Calculated properties

DFT-r2SCAN predicts that CaRuAs (space group P-6m2) has an average volume per atom of 21.3 Å³ per atom.